Q: What does r2SCAN+rVV10 give for a surface Al atom (bonded to 5 O, and to Cl of the adsorbate; 1.6 Å below the adsorbate-free surface's top heavy atom) beside reacted HCl (split into Cl (on Al) and H (on O)) on hydroxyl-covered α-Al₂O₃(11̄02) bearing 4.1 bridging and 4.1 terminal OH per nm² (adsorption density 0.82 nm⁻²) (remark: other products may be lower)?
A: The smallest bonded Al–O distance is 1.84 angstrom, the longest Al–O bond length is 2.07 angstrom and the surface–adsorbate Al–Cl bond length is 2.25 angstrom.